{"formula": "a-InGaZnO4 cooled at a rate of 270 × 10¹² K/s", "case": "Zn atom (neighbours O at 1.82, 1.87 and 1.99 Å; nearest metal Zn at 2.90 Å; 2.66 Å from the defect) at interstitial H (charge +1; as a hydroxyl; nearest metals Zn at 2.3 Å, In at 2.6 Å, Ga at 2.6 Å, Zn at 2.7 Å and In at 3.0 Å)", "xc": "r2SCAN", "remark": "not checked against measurements; a learned potential made the glass; without the cell's charged background, about 0.2 eV higher per unit of positive charge; with the core hole its sign may differ", "initial-state Zn 1s core-level shift (CLS) from the mean Zn binding energy in the defect-free film [eV]": 0.70, "initial-state Zn 1s core-level binding energy shift relative to the same atom in the defect-free structure [eV]": 0.48}